Calculated properties

BaLa2Re4O12 in Amm2
functional: HSE06
computed bandgap energy: 2.3 eV